formula	symmetry	method	static dielectric constant
BaSr3N2Cl2	R3m	r²SCAN+rVV10	16.1
barium carbodiimide	I4/mcm	r²SCAN	11.8
As2 O7 Rb1 Sc1	P21/c	r²SCAN	8.5
LaI2Br	Cmcm	r²SCAN+rVV10	8.7
HoCuSnCl6	R-3	r²SCAN	9.4
Br6 Cd1 Sn2	C2/m	r²SCAN+rVV10	33.3
ScAl3C2O2	R-3m	r²SCAN	19.1
Al1 Sc1 Se3	C2/m	r²SCAN+rVV10	10.8
F4 O3 Ta2	P4/m	HSE06	21.5
zircon-type scandium orthovanadate	I41/amd	r²SCAN	17.6
As1 B1 O3	P213	r²SCAN	3.1
NaCuO	I4/mmm	r²SCAN+rVV10	6.3